When the gas-phase adduct of MoOCl3 with HCOOH preceding protonolysis to MoO(HCOO)Cl2 and HCl (multiplicity = 2) is calculated with PW6B95-D3(BJ)//ωB97X-D3(BJ) (remark: not checked against measurements), the enthalpy at 298 K relative to the separated reactants is -82.9 kJ/mol. We ran PBE0-D3(BJ)//ωB97X-D3(BJ) on the product complex of the gas-phase abstraction Al(C2H5)3 + O → Al(C2H4)(C2H5)2 + OH (triplet) (remark: not checked against measurements) and found that its enthalpy at 298 K relative to the separated reactants is -294.2 kJ/mol. When the product complex of the gas-phase ligand exchange AlH(CH3)2 + Al(N(CH3)2)3 → Al(N(CH3)2)(CH3)2 + AlH(N(CH3)2)2 (S = 0) is calculated with ωB97M-V//ωB97X-D3(BJ) (remark: not checked against measurements), the enthalpy at 298 K relative to the separated reactants is -246.7 kJ/mol. When the gas-phase adduct of Ta(NH2)3I2 with NH3 preceding protonolysis to Ta(NH2)4I and HI (S = 0) is calculated with ωB97M-V//ωB97X-D3(BJ) (remark: not checked against measurements), the enthalpy at 298 K relative to the separated reactants is -93.3 kJ/mol. We ran ωB97M-V//ωB97X-D3(BJ) on an intermediate of the gas-phase protolysis Co(EtCp)2 + HCl → Co(EtCp)Cl + EtCpH (doublet, whose only reacting bonds are the old Co-C and the new H-C; EtCpH: 1-ethylcyclopentadiene) (remark: not checked against measurements) and found that its enthalpy at 298 K relative to the separated reactants is 77.8 kJ/mol. We ran r²SCAN-D4//ωB97X-D3(BJ) on the reactant complex of the gas-phase protolysis Cu(iPr-amd) + (CH3)2NNH2 → Cu(CH3N(CH3)NH) + HiPr-amd (singlet; HiPr-amd: N,N'-diisopropylacetamidine, iPr-amd: N,N'-diisopropylacetamidinate) (remark: not checked against measurements) and found that its enthalpy at 298 K relative to the separated reactants is -152.3 kJ/mol. When the gas-phase adduct of Ir(OH)3F3 with H2O preceding protonolysis to Ir(OH)4F2 and HF (S = 3/2) is calculated with ωB97M-V//ωB97X-D3(BJ) (remark: not checked against measurements; strong spin-orbit coupling is left out), the enthalpy at 298 K relative to the separated reactants is -45.3 kJ/mol. We ran r²SCAN-D4//ωB97X-D3(BJ) on the gas-phase adduct of MoO(NH2)Cl3 with NH3 preceding protonolysis to MoO(NH2)2Cl2 and HCl (S = 0) (remark: not checked against measurements) and found that its enthalpy at 298 K relative to the separated reactants is -83.2 kJ/mol. We ran PW6B95-D3(BJ)//ωB97X-D3(BJ) on an intermediate of the gas-phase ligand exchange Nb(CH3O)5 + AlCl3 → Nb(CH3O)4Cl + Al(CH3O)Cl2 (singlet, with both the old and the new bonds) (remark: not checked against measurements) and found that its enthalpy at 298 K relative to the separated reactants is -213.7 kJ/mol. We ran r²SCAN-D4//ωB97X-D3(BJ) on the product complex (PC) for the ligand exchange TiF4(g) + SnCl4(g) → TiClF3(g) + SnCl3F(g) (S = 0) (remark: not checked against measurements) and found that its enthalpy at 298 K relative to the separated reactants is 14.4 kJ/mol. We ran r²SCAN-D4//ωB97X-D3(BJ) on the reactant complex of the gas-phase abstraction Al(CH3CH(CH3)O)(CH3)2 + NH2 → Al(CH3CH(CH2)O)(CH3)2 + NH3 (multiplicity = 2) (remark: not checked against measurements) and found that its enthalpy at 298 K relative to the separated reactants is -131.7 kJ/mol. We ran r²SCAN-D4//ωB97X-D3(BJ) on the product complex (PC) for the ligand exchange Rh(C2H5)2Cl(g) + Zn(C2H5)2(g) → Rh(C2H5)3(g) + Zn(C2H5)Cl(g) (S = 0) (remark: not checked against measurements) and found that its enthalpy at 298 K relative to the separated reactants is -150.2 kJ/mol. We ran r²SCAN-D4//ωB97X-D3(BJ) on the gas-phase adduct of Ta(CH3O)(CH3)3Cl with CH3OH preceding protonolysis to Ta(CH3O)2(CH3)3 and HCl (S = 0) (remark: not checked against measurements) and found that its enthalpy at 298 K relative to the separated reactants is -26.2 kJ/mol. We ran ωB97M-V//ωB97X-D3(BJ) on the product complex (PC) for the ligand exchange RhCl3(g) + SiH(CH3)3(g) → RhHCl2(g) + SiCl(CH3)3(g) (S = 0) (remark: not checked against measurements; a ground state's spin is unsure) and found that its enthalpy at 298 K relative to the separated reactants is -211.6 kJ/mol. When the product complex of the gas-phase ligand exchange Mo(CH2CHCH2)Cp(CO)2 + SiH2Cl2 → MoHCp(CO)2 + SiHCl2CH2CHCH2 (singlet) is calculated with PW6B95-D3(BJ)//ωB97X-D3(BJ) (remark: not checked against measurements), the enthalpy at 298 K relative to the separated reactants is -34.1 kJ/mol. We ran PBE0-D3(BJ)//ωB97X-D3(BJ) on the precursor complex in the gas-phase ligand metathesis of WOF4 with SiH2I2 giving WOF3I and SiH2FI (S = 0) (remark: not checked against measurements) and found that its enthalpy at 298 K relative to the separated reactants is -23.4 kJ/mol. When the precursor complex in the gas-phase ligand metathesis of HfHF3 with AlH3 giving HfH2F2 and AlH2F (S = 0) is calculated with PW6B95-D3(BJ)//ωB97X-D3(BJ) (remark: not checked against measurements), the enthalpy at 298 K relative to the separated reactants is -143.8 kJ/mol. We ran r²SCAN-D4//ωB97X-D3(BJ) on the reactant complex of the gas-phase oxidative addition Rh(C2H4)(acac) + N2H4 → Rh(C2H4)(acac)(NH2)2 (singlet; acac: acetylacetonate) (remark: not checked against measurements) and found that its enthalpy at 298 K relative to the separated reactants is -169.4 kJ/mol. When the pre-reaction complex for the gas-phase abstraction reaction SiH3N(CH3)2 + Br → SiH2N(CH3)2 + HBr (multiplicity = 2) is calculated with PBE0-D3(BJ)//ωB97X-D3(BJ) (remark: not checked against measurements), the enthalpy at 298 K relative to the separated reactants is -66.6 kJ/mol. When the reactant complex of the gas-phase oxidative addition Ru(cod)(CO)2 + SiH2Cl2 → Ru(SiH2Cl)(cod)Cl(CO)2 (singlet; cod: 1,5-cyclooctadiene) is calculated with r²SCAN-D4//ωB97X-D3(BJ) (remark: not checked against measurements), the enthalpy at 298 K relative to the separated reactants is -21.5 kJ/mol. We ran r²SCAN-D4//ωB97X-D3(BJ) on the precursor complex in the gas-phase ligand metathesis of Mo(CH3)Cl3 with Al(CH3)3 giving Mo(CH3)2Cl2 and Al(CH3)2Cl (total spin 1) (remark: not checked against measurements) and found that its enthalpy at 298 K relative to the separated reactants is -32.5 kJ/mol. We ran PBE0-D3(BJ)//ωB97X-D3(BJ) on the gas-phase pre-insertion complex of W(CH3)6 and SiH2 leading to W(SiH2CH3)(CH3)5 (S = 0) (remark: not checked against measurements) and found that its enthalpy at 298 K relative to the separated reactants is -48.2 kJ/mol. When the product complex of the gas-phase silylation Sc(Me-amd)Cp2 + Si2H6 → Sc(SiH3)Cp2 + SiH3N(C(CH3)(NCH3))(CH3) (singlet; Me-amd: N,N'-dimethylacetamidinate) is calculated with r²SCAN-D4//ωB97X-D3(BJ) (remark: not checked against measurements), the enthalpy at 298 K relative to the separated reactants is 65.0 kJ/mol. We ran ωB97M-V//ωB97X-D3(BJ) on the reactant complex of the gas-phase abstraction TaH3Cp2 + Br → TaH2Cp2 + HBr (multiplicity = 2) (remark: not checked against measurements; strong spin-orbit coupling is left out) and found that its enthalpy at 298 K relative to the separated reactants is 7.5 kJ/mol.